Simulation summary

[DFT (r2SCAN)] CaRh6SiAs3 (space group P-6m2): intensity reflection coefficient at 450 nm = 54 %, intensity reflection coefficient at 550 nm = 51 %, intensity reflection coefficient at 633 nm = 53 %, intensity reflection coefficient at 650 nm = 53 %
[DFT (r2SCAN)] KY2CuS4 (space group Cmcm): 3p-projected electron count per K site in the occupied bands = 6.0, potassium 3p band centre (filled states only, valence band top at zero) = -13.58 eV, 4d-projected electron count per Y site in the occupied bands = 1.8, 3d-projected electron count per Cu site in the occupied bands = 9.7, copper 3d band centre (filled states only, valence band top at zero) = -1.84 eV, 3p-projected electron count per S site in the occupied bands = 4.9
[DFT (r2SCAN)] Sr2PtAu3Ga4 (space group P-4m2): Vzz at the Sr nucleus = 0.92 ×10²¹ V/m², EFG asymmetry parameter η at the Sr site = 0.31, size of the Sr NMR quadrupolar coupling CQ = 6.82 MHz, maximum strontium nuclear quadrupole resonance (NQR) frequency = 1.13 MHz
[r2SCAN+rVV10 shifted to the HSE06 gap] NaAgC5O5·2H2O (space group Pbcm): refractive index n (λ → ∞) = 1.98, optical dielectric constant = 3.94, 589 nm refractive index = 2.21, optical birefringence (λ → ∞) = 0.598, Δn(589 nm) = 0.814, optical absorption edge at 1 μm⁻¹ (direct transitions only) = 2.76 eV
[DFT (r2SCAN)] MgAl2 (space group I41/amd): CIELAB lightness = 95, a* value = -1, b* (CIELAB color) = -1, C* = 1
[DFT (r2SCAN)] Pd2Ag3Au4 (space group C2/m): Ag–Au nearest-neighbor distance = 2.85 angstrom, Pd–Au nearest-neighbor distance = 2.86 angstrom
[hybrid DFT (HSE06)] Yb(SeO3)Cl (space group Pnma): calculated Eg = 4.1 eV
[DFT (r2SCAN)] MgPdAg (space group Cm): average Bader volume per Mg atom = 5.8 Å^3, average Bader volume per Pd atom = 23.0 Å^3, average Bader volume per Ag atom = 20.0 Å^3